crystal & space group & case & method & direction-independent on-site spring constant k of silicon [eV/Å²] \\
\hline
AlSb & #216 & Si interstitial defect, charge state +2 & r2SCAN & 2.5 \\